Computed values

Q: What does DFT (r2SCAN) give for CuIrS2 (space group P2/m)?
A: The electron density-of-states effective mass is 0.65 m₀, the conduction-band effective DOS at 300 K is 1.3e+19 per cm³, the energy difference between the first and second conduction bands is 0.55 eV, the effective mass (holes) is 1.4 m₀, the density of states effective mass of holes is 3.8 m₀ and the valence band effective density of states Nv at 300 K is 1.9e+20 per cm³.

Task: estimate the DFT (r2SCAN) result for rhombohedral Fe8Mo3W (space group No. 160).
Answer: DOS at EF with SOC 0.99 per eV per atom

Task: estimate the r²SCAN shifted to the HSE06 gap result for monoclinic GdO6Pb2Ta (space group No. 12).
Answer: static refractive index n(0) 2.35, electronic dielectric constant 5.53, index of refraction at 589 nm 2.45, optical birefringence (λ → ∞) 0.047, optical birefringence at 589 nm 0.062 and Abbe value 19

Q: What does DFT (r2SCAN) give for tetragonal Co4MgSi6 (space group No. 121)?
A: The absolute value of eQV_zz/h at the cobalt nucleus is 31.0 MHz and the max. NQR freq. (Co) is 6.52 MHz.

Q: What does r²SCAN shifted to the HSE06 gap give for monoclinic Ca6Cl3NP2 (space group No. 12)?
A: The calculated onset energy in excess of the band gap Eg is 0.30 eV, the direct optical absorption onset E_onset at 10 μm⁻¹ is 3.11 eV, the direct-transition absorption coefficient α(589 nm) is 0.00 per μm and the ideal solar cell efficiency for a 0.5 μm thick absorber with direct absorption only is 6.5 %.

Task: estimate the r²SCAN shifted to the HSE06 gap result for monoclinic CaO3Te (space group No. 14).
Answer: refractive index n for 589 nm light polarised nearly normal to the b–c plane 1.84, principal index of refraction at λ = 589 nm with vibration direction 7° from c 1.90 and index of refraction along b at a wavelength of 589 nm 1.93

Q: What does DFT (r2SCAN) give for rhombohedral Mg4Pt5Sb4 (space group No. 160)?
A: The imaginary part of the interband dielectric function at 3 eV is 12 and the imaginary part of the interband dielectric function at 5 eV is 8.4.

Task: estimate the r²SCAN+U result for triclinic LiMn2O10S2 (space group No. 1).
Answer: me*[001] 0.25 m₀

Q: What does r²SCAN+rVV10 give for monoclinic Br3CsH2 (space group No. 15)?
A: The shear elastic modulus is 4.8 GPa, the elastic modulus (E) is 12.6 GPa, the Poisson ratio is 0.31, the crystallographic density Dx is 3.82 g/cm³, the bulk modulus (K) is 10.1 GPa and the universal elastic anisotropy index is 3.1.

Q: What does r²SCAN+rVV10 give for RbTe3 (space group C2/m)?
A: The ΔHf is -0.5 eV per atom.

Q: What does DFT (r2SCAN) give for tetragonal GeSiTi2Zr2 (space group No. 99)?
A: The reflectance at 450 nm is 49 %, the reflectance at 550 nm is 50 %, the reflectance at 633 nm is 51 % and the reflectance at 650 nm is 51 %.

Task: estimate the DFT (r2SCAN) result for NaCuCdS2 (space group P3m1).
Answer: average volume per atom 20 Å³ per atom

Task: estimate the DFT (r2SCAN) result for monoclinic ClGeLuO3 (space group No. 12).
Answer: m*h (∥ [101]) 1.9 m₀, effective hole mass parallel to b 2.1 m₀ and m*h (∥ [10−1]) 7.7 m₀

Task: estimate the DFT (r2SCAN) result for trigonal BaIn2Mg2Sr (space group No. 164).
Answer: resistivity × MFP, worst axis 33.9 ×10⁻¹⁶ Ω m²

Task: estimate the DFT (r2SCAN) result for TiMnSi (space group P-62m).
Answer: absolute value of eQV_zz/h at the manganese nucleus 14.3 MHz and max. NQR freq. (Mn) 4.25 MHz

Q: What does r²SCAN+U shifted to the HSE06 gap give for tetragonal Br2F5K3V2 (space group No. 139)?
A: The no(589 nm) is 1.62 and the index of refraction for c-polarized light (589 nm) is 1.68.

Task: estimate the r²SCAN+U result for monoclinic Be2Cl6Mn (space group No. 15).
Answer: absolute value of eQV_zz/h at the manganese nucleus 14.7 MHz and max. NQR freq. (Mn) 4.02 MHz

Q: What does DFT (r2SCAN) give for orthorhombic Cd2K4PbSn (space group No. 38)?
A: The effective hole mass parallel to b is 0.40 m₀, the hole effective mass along the a axis is 0.81 m₀ and the hole effective mass along c is 2.2 m₀.

Q: What does r²SCAN+U give for orthorhombic Fe2O5Sr3 (space group No. 71)?
A: The Pugh ratio (K/G) is 1.78, the longitudinal sound velocity is 6.04 km s⁻¹, the S-wave velocity VS is 3.43 km s⁻¹, the mean sound speed is 3.81 km s⁻¹, the TD is 465 K and the minimal lattice thermal conductivity (k_min) is 1.2 W/(m·K).

Q: What does r²SCAN+rVV10 shifted to the HSE06 gap give for monoclinic CaCeLi2Te4 (space group No. 10)?
A: The calculated onset energy in excess of the band gap Eg is 0.50 eV, the direct optical absorption onset E_onset at 10 μm⁻¹ is 1.96 eV, the direct-transition absorption coefficient α(589 nm) is 27 per μm and the ideal solar cell efficiency for a 0.5 μm thick absorber with direct absorption only is 19.2 %.

Task: estimate the DFT (r2SCAN) result for orthorhombic Co3Ge5Pr2 (space group No. 72).
Answer: Pr 5d projected DOS at the Fermi level (states/eV per Pr atom) 0.51, Co 3d projected DOS at the Fermi level (states/eV per Co atom) 0.85, Ge 4s projected DOS at the Fermi level (states/eV per Ge atom) 0.027 and Ge 4p projected DOS at the Fermi level (states/eV per Ge atom) 0.25

Task: estimate the r²SCAN+rVV10 result for Pb2ZnO2Br2 (space group C2/m).
Answer: Pb-site Vzz -23.2 ×10²¹ V/m², electric field gradient asymmetry η at the lead nucleus 0.79, Zn-site Vzz -16.0 ×10²¹ V/m², electric field gradient asymmetry η at the zinc nucleus 0.07, absolute value of eQV_zz/h at the zinc nucleus 47.3 MHz and max. NQR freq. (Zn) 14.2 MHz

Task: estimate the DFT (r2SCAN) result for orthorhombic NaO3Pu (space group No. 62).
Answer: hole effective mass along c 1.8 m₀, hole effective mass along the a axis 2.4 m₀ and effective hole mass parallel to b 4.9 m₀

Q: What does DFT (r2SCAN) give for orthorhombic MnSc6Zn5 (space group No. 71)?
A: The 44 component of the elastic stiffness tensor in Voigt notation is 69.6 GPa, the 55 component of the elastic stiffness tensor in Voigt notation is 21.8 GPa and the 66 component of the elastic stiffness tensor in Voigt notation is 71.1 GPa.